DFT results

crystal  symmetry  system  method  remark  result
ScAgZn2  Fm-3m  Lu substituting for Sc, 1 in 8  HSE06  -  density of states within about 0.4 eV of the Fermi energy 0.300 states/eV per atom
FeRhCo2  I-4m2, No. 119  point defect Mn_Rh, 1 out of 8  PBEsol  doubtful  density of states within about 0.4 eV of the Fermi energy 1.403 states/eV per atom; spin polarization ratio near the Fermi energy -6.87 %; net spin magnetisation per cell 39.87 μ_B; maximum local spin moment 2.687 μ_B
Mg3PtPd2Zn3  P-62m  -  rMS-RPBEl  -  density of states within about 0.4 eV of the Fermi energy 0.333 states/eV per atom
Sc4AuZnGa2  R-3m  neutral Sc-on-Au antisite, 32-atom cell  LDA  -  density of states within about 0.4 eV of the Fermi energy 0.917 states/eV per atom
CdSnAsSb  Cm  -  sX-LDA  -  density of states within about 0.4 eV of the Fermi energy 0.067 states/eV per atom
Fe6BGe2  P-62m, No. 189  point defect Fe_Ge⁰, 27-atom supercell  PBEsol  -  density of states within about 0.4 eV of the Fermi energy 0.773 states/eV per atom; spin polarization ratio near the Fermi energy -28.12 %; net spin magnetisation per cell 39.08 μ_B; maximum local spin moment 2.358 μ_B
Sr2Cu6As5  I4/mmm, No. 139  -  TASK  -  density of states within about 0.4 eV of the Fermi energy 0.254 states/eV per atom
Zr6C3N2  C2/m, No. 12  -  r2SCAN+SOC  -  density of states within about 0.4 eV of the Fermi energy 0.293 states/eV per atom